First-principles data

When a chromium-for-gallium substitution (Cr_Ga) in indium gallium zinc oxide (R3m) (orientationally averaged, ordered configuration, 1×10²⁰ cm⁻³ defects in the +1 charge state with 2 unpaired electrons each, without scattering by free carriers) is calculated with HSE06 (partly with r2SCAN force constants) + T-matrix and Boltzmann transport (remark: the same calculation in r2SCAN missed its lab check on dopants that give free carriers; the defect's scattering is probably a little low; leaves out scattering by the defect's spin or reorientation; the real, disordered material conducts heat much less well), the lattice thermal conductivity at 200 K is 42.0 W/(m K), the lattice thermal conductivity at 400 K is 17.2 W/(m K) and the lattice thermal conductivity at 600 K is 10.8 W/(m K).